{"formula": "cubic Si", "sg": "No. 227", "case": "Ge_i at the 90° Shockley partial, Burgers vector 1/6⟨112⟩, line along ⟨110⟩, glide plane (111), core structure: glide set, with the single-period reconstruction, one defect per 15.4 Å of line", "xc": "HSE06 on r2SCAN geometries", "remark": "the same calculation in r2SCAN missed its lab check; the clean core has a lower form, which was corrected for", "E_b to the dislocation (E_b > 0 attractive), E_F − E_VBM = 0.1 eV [eV]": 1.07, "E_b to the dislocation (E_b > 0 attractive), E_F − E_VBM = 0.98 eV [eV]": 2.29}
{"formula": "cubic SiC", "sg": "No. 216", "case": "substitutional V on the Si site at the C-core 90° Shockley partial, Burgers vector 1/6⟨112⟩, line along ⟨110⟩, glide plane (111), core structure: glide set, with the double-period reconstruction, one defect per 12.3 Å of line", "xc": "DFT (r2SCAN)", "remark": "this method missed its lab check in Si", "binding energy to the dislocation (positive = attractive) for a mid-gap Fermi level, charge state 0 at the core and +1 in the bulk [eV]": 0.71, "defect–dislocation interaction energy at defect charge q = +1, with attraction counted as positive [eV]": 0.54, "defect–dislocation interaction energy at defect charge q = 0, with attraction counted as positive [eV]": 0.92}